Simulation summary

The yttrium–vacancy complex (Y_Zr–V_O) in ordered Hf0.5Zr0.5O2 (space group Pc, no. 7) (at an O site coordinated by 1 Hf and 2 Zr (mean distance 2.11 Å), magnetic moment 1 μB in charge state 0 and 0 μB in charge state -1, metastable configuration in charge state -1) was studied in r2SCAN (remark: the pair isn't bound at some charges; such energies were too low in their lab check), where its E_opt (vertical), electron photoionization to the conduction band from charge -1 equals 1.63 eV.